[PET-OMat-S (machine-learned potential)] HfN₃NbZr [P3̄m1], -1.5% equibiaxial strain in (0001): energy relative to the unstrained cell = 5.550 meV/atom, mean in-plane stress, positive in tension = -5.109 GPa
[PET-OMat-S (machine-learned potential)] Sr2TiRuO6 [P4/mmm], +3% biaxial strain in the (001) plane, other dimensions held: energy relative to the unstrained cell = 25.16 meV/atom, mean in-plane stress, positive in tension = 10.06 GPa